With r²SCAN+D3(BJ), we obtain for MgSnCl6 in R-3 a frequency of the lowest Γ-point optical mode (negative values denote imaginary frequencies) of 96.43 cm-1, an average high-frequency dielectric constant of 3.483 and a n∞ (orientational average) of 1.866.

Calculations on scandium oxysulfide in P-3m1 with QSGW yield a calculated energy band gap of 4.44 eV.

Calculations on Ga3Hf2W in R-3m (at the lattice parameters of Hf2WAl3) with r2SCAN yield a frequency of the lowest Γ-point optical mode (negative values denote imaginary frequencies) of 73.22 cm-1.

Calculations on C4CdHgN4S4 in I-4 (-3% axial strain in the [100] direction) with r2SCAN yield a mean atomic volume of 20.4 A^3/atom.

Calculations on ordered AlP0.75Sb0.25 in R3m (-1.2% axial strain in the [0001] direction) with PET-MAD-S 1.6 (machine-learned potential) yield a mean atomic volume of 22.4 A^3/atom.

Calculations on BMgNaO3 in P-1 with PBEsol yield a shear modulus (VRH average) of 41.78 GPa, a polycrystalline Young's modulus (Hill) of 108.2 GPa, a Poisson's ratio νH in the Hill approximation of 0.295, a longitudinal wave speed cL in a polycrystal of 7.207 km s⁻¹ and a polycrystalline shear wave velocity of 3.884 km s⁻¹.

With PBEsol, we obtain for MoP2 in C2/m (+3% biaxial strain in the (001) plane) a frequency of the lowest Γ-point optical mode (negative values denote imaginary frequencies) of 168.4 cm-1.

Calculations on CaPbSeO6 in P312 with HSE06 yield a K0 of 103 GPa.

Calculations on AlSSi in C2/m with r²SCAN+rVV10 yield an ω_max(Γ) of the simulation cell of 527.0 cm-1.

Calculations on B6PSb5 in P31m with r²SCAN+D3(BJ)-ATM (remark: doubtful) yield an εs of 11.0.

With PBEsol, we obtain for Rb2GaH5 in I4mm (remark: doubtful) an electron band mass of 0.80 m_0.

With mBEEF, we obtain for BaPtSn3 in I4mm a density of states within about 0.4 eV of the Fermi energy of 0.327 states/eV per atom.

Calculations on AgTe2Y in P212121 with PBEsol yield a K0 of 46 GPa.

With r2SCAN, we obtain for O6Ru2Sr in P-31m ((0001) biaxial strain, ε = -4.5%) a frequency of the lowest Γ-point optical mode (negative values denote imaginary frequencies) of 116.1 cm-1.

Calculations on Mo3NbTa in I4mm with SevenNet-0 (machine-learned potential) yield a shear modulus (VRH average) of 38.68 GPa, a polycrystalline Young's modulus (Hill) of 109.9 GPa, an elastic stiffness c11 of 288.0 GPa, an elastic stiffness c12 of 214.7 GPa, an elastic stiffness c13 of 198.2 GPa and an elastic stiffness c33 of 277.5 GPa.

With BEEF-vdW, we obtain for In2OTe2 in I41md (remark: doubtful) a hole effective mass (harmonic mean over directions) of 0.195 m_0.

With r2SCAN, we obtain for AuCsKP in P21/m an electron band mass of 0.37 m_0.

Calculations on Al3MnRh2 in P4/mmm (biaxially strained by +3% in the (110) plane, cell otherwise fixed) with LDA yield a net magnetic moment μ of 0.40 μB per atom.

Calculations on AgC2Hf4S in P-6m2 with PBEsol yield a bulk resistivity at room temperature of 44.2 μΩ·cm.

Calculations on AlB2GaN4 in R3m (pressure: 5 GPa) with HSE06+BSE yield an Eb^exc of the direct-exciton ground state of 0.454 eV, a lowest bright exciton energy of 4.478 eV and a n(589 nm) with excitonic effects of 2.217.

With PET-OMAD-S (machine-learned potential), we obtain for Cu2NbTi in P4/mmm a K0 of 148 GPa.

With HSE06@PBE, we obtain for MgCdHgTe3 in P3m1 a calculated energy band gap of 1.08 eV.

Calculations on BCCs in P-6m2 with PBEsol+D3(BJ) yield a frequency of the lowest Γ-point optical mode (negative values denote imaginary frequencies) of 128.0 cm-1.

Calculations on CdCuMg in P4/nmm with r²SCAN+SOC yield a mean atomic volume of 17.3 A^3/atom.